When hexagonal MoSi₂C₃ (P6₃mc) is calculated with GGA-PBEsol, the mean atomic volume is 11 Å³ per atom. When cubic Ti₂MoAu (Fm3̄m) is calculated with HSE06, the mean atomic volume is 16 Å³ per atom.